Simulation summary

trigonal Cd$_{5}$ZnSeSTe$_{4}$ (P3m1, no. 156), superlattice, 1/1 stacking by vdW-DF-C09 (remark: doubtful: the gap is so narrow that the bands may be inverted) => m$_{e}$* 0.06 m₀
Bi2VSbO8 (I-4), 1 + 1 superlattice by r2SCAN meta-GGA => m$_{e}$* 2.36 m₀
tetragonal Zn$_{2}$SeS (P$\bar{4}$m2, no. 115), superlattice, 1/1 stacking by r²SCAN+D3(BJ) => m$_{e}$* 0.17 m₀
LiLuPdGe (F-43m) by TPSS => m$_{e}$* 0.29 m₀
monoclinic Ga$_{4}$P$_{2}$SbAs (Pm, no. 6), superlattice, 2/2 stacking by GGA-PBEsol (remark: doubtful: the gap is so narrow that the bands may be inverted) => m$_{e}$* 0.13 m₀
monoclinic TiGeO$_{4}$ (P2$_{1}$, no. 4), superlattice, 4/4 stacking by HSE06 hybrid DFT => m$_{e}$* 1.42 m₀
orthorhombic Ca$_{2}$PN$_{3}$ (Cmc2$_{1}$, no. 36) by GGA-PBEsol => m$_{e}$* 0.82 m₀
rhombohedral GaAlAg$_{2}$O$_{4}$ (R$\bar{3}$m, no. 166), superlattice, 2/2 stacking by r²SCAN+D3(BJ) => m$_{e}$* 0.47 m₀
rhombohedral PbLiNaGeBr$_{6}$ (R3, no. 146) by GAM => m$_{e}$* 0.73 m₀
zinc-blende BP (F-43m) by DFT-LDA => m$_{e}$* 0.31 m₀ [experimental value: electron mass = 0.67 m_e (zincblende, 300 K)]
monoclinic InSeH (Pm, no. 6) by HSE06+D3 => m$_{e}$* 0.25 m₀
tetragonal Mg$_{2}$SrP$_{2}$ (I4/mmm, no. 139) by HSE06 hybrid DFT => m$_{e}$* 0.28 m₀
tetragonal La$_{2}$SeSF$_{2}$ (P4mm, no. 99), superlattice, 1/1 stacking by r2SCAN meta-GGA => m$_{e}$* 0.47 m₀
monoclinic KCsCAs$_{2}$ (C2/m, no. 12), superlattice, 2/2 stacking by GGA-PBEsol (remark: doubtful) => m$_{e}$* 1.02 m₀
monoclinic KRbO$_{2}$ (C2/m, no. 12), superlattice, 2/2 stacking by GGA-PBEsol => m$_{e}$* 1.01 m₀
PNCl2 (Cmc21) by HSE06+D3 => m$_{e}$* 1.68 m₀
tetragonal ScYN$_{2}$ (P4/mmm, no. 123), superlattice, 1/1 stacking by MS-B86bl (remark: doubtful) => m$_{e}$* 0.21 m₀
Ca2GeSiN4 (I-4) by HSE06 hybrid DFT => m$_{e}$* 0.34 m₀
AlGaS2Te (Imm2), 1 + 1 superlattice by r2SCAN meta-GGA => m$_{e}$* 0.40 m₀
trigonal CdMnCs$_{2}$Br$_{6}$ (P$\bar{3}$m1, no. 164), superlattice, 1/1 stacking by r2SCAN meta-GGA => m$_{e}$* 0.53 m₀
Mg2Sn2SbPAs2 (P1), 1 + 1 superlattice by MS-B86bl => m$_{e}$* 0.09 m₀
monoclinic AlRbAs (C2/m, no. 12) by MS1 => m$_{e}$* 0.40 m₀
AgAuAl2S4 (P3m1), 3 + 3 superlattice by GGA-PBEsol => m$_{e}$* 0.43 m₀
tetragonal MgSiAsP (P$\bar{4}$, no. 81), superlattice, 2/2 stacking by HSE06 hybrid DFT => m$_{e}$* 0.35 m₀
trigonal AgYTe$_{2}$ (P$\bar{3}$m1, no. 164) by TASK => m$_{e}$* 0.55 m₀
LiNaTaNbSe6 (Cm), 1 + 1 superlattice by GGA-PBEsol => m$_{e}$* 0.65 m₀
WMoP2Br2 (P3m1) by mTASK (remark: doubtful: the gap is so narrow that the bands may be inverted) => m$_{e}$* 0.51 m₀
LiAuS (Cmcm) by r2SCAN meta-GGA => m$_{e}$* 0.54 m₀
tetragonal CdCu$_{2}$GeSe$_{2}$S$_{2}$ (P$\bar{4}$2m, no. 111), superlattice, 2/2 stacking by r2SCAN meta-GGA => m$_{e}$* 0.08 m₀
tetragonal Pb$_{2}$MgCaP$_{4}$ (I$\bar{4}$, no. 82), superlattice, 1/1 stacking by rSCAN => m$_{e}$* 0.15 m₀
tetragonal GaP (P4$_{2}$/mnm, no. 136) by SCAN+rVV10 => m$_{e}$* 0.26 m₀ [experimental value: GaP (zincblende, F-43m): electron mass = 0.35 m_e]
rhombohedral AlInSe$_{3}$ (R3m, no. 160) by rev-vdW-DF2 => m$_{e}$* 0.12 m₀